1. near-interface oxygen vacancy in a-ZrO2/a-Al2O3, at a depth of 0.0 Å in amorphous Al2O3 from interface 1, with 2 Al and 1 Zr nearest neighbors: TASK (remark: one site in one model; shallow levels aren't counted; a lower structure may be missing) energetically favored charge state with the Fermi level at the top of the valence band of amorphous ZrO2 2 e, q at EF = E_CBM of amorphous ZrO2 0.00 e